crystal & system & functional & remark & result \\
\hline
sp²-bonded a-BN & one Ar atom, lowest-energy site in one cell, centered 3.15 Å from the nearest atom of the pristine glass, shortest contact Ar–B 3.16 Å & r2SCAN+rVV10 & not checked against measurements; the glass is a bond-switching model & insertion energy (from the gas phase, negative when bound) -0.28 eV; solution-energy zero-point correction ΔE_ZPE 0.01 eV \\
an O vacancy in a stack of amorphous HfO2 between TiN(001) electrodes with 5.2 more O per nm² & 8.0 Å from the electrode's outer plane at interface 2, in the amorphous HfO2, at a site bonded to 4 Hf, 8.6×10¹³ per cm² & r²SCAN & one site in one model; only metastable here & charge state of the defect when the electrode sets the Fermi level 2 e; ΔN_Bader of the electrode due to the defect (positive for electrons gained) 0.68; d_min(Hf–Hf) across the vacancy 3.43 Å \\